| crystal | symmetry | case | functional | remark | result |
|---|---|---|---|---|---|
| CuZnAs | P-3m1 | (0001) surface plane, slab thickness = 21.6 Å | r2SCAN meta-GGA | - | average nearest-neighbor distance 2.446 Å; slab thickness between the outermost nuclei 19.19 Å; minimum nearest-neighbour distance 2.390 Å |
| Cd3ZnS3Te | Cm | (010) surface, 8.3 Å film | EV93 | - | CBM depth below vacuum 3.32 eV |
| Sr2Cu | I4/mcm | (101) surface plane, slab thickness = 12.9 Å | HSEsol | - | work function 2.55 eV |
| ThCrS3 | Pnma | (001) surface plane, slab thickness = 11.7 Å | HSE06 hybrid DFT | not the ground state; doubtful | computed bandgap energy 0.31 eV |
| CrFCl2 | Immm | Se-for-Cl substitution, 1 out of 16 | r2SCAN meta-GGA | - | total magnetization of the cell 1 μ_B; largest local spin magnetic moment μ_spin 2.526 μ_B |
| InSb3STe5 | Cm | nanosheet, thickness 1 layer | r2SCAN+D4 | doubtful | CBM depth below vacuum 4.60 eV |
| Tl2HfSe3 | P2_1/m | nanosheet, 2-layer slab | HISS+SOC | - | computed bandgap energy 1.12 eV |
| Ta3W2Ru | P4/mmm | (110) surface plane, slab thickness = 9.0 Å | GGA-PBEsol | - | work function 4.76 eV |
| Sc2SbTe | R3m | (11-20) surface plane, slab thickness = 4.0 Å | DFT-LDA | - | DOS within ~0.2 eV of E_F 1.008 states/eV per atom |
| LaInF6 | Fm-3m | neutral La interstitial, 32-atom cell, from the pure elements | HSE06 hybrid DFT | doubtful: it includes the strain energy of another functional's geometry | E_form 0.80 eV |
| MoGaO3 | C2/c | - | HSE06 hybrid DFT | not the ground state | computed bandgap energy 1.84 eV |
| V2Cr3 | I4/mmm | neutral missing Cr atom (14-fold site), V-rich limit, 25-atom supercell | HSE06 hybrid DFT | doubtful: it includes the strain energy of another functional's geometry | E_form 3.53 eV |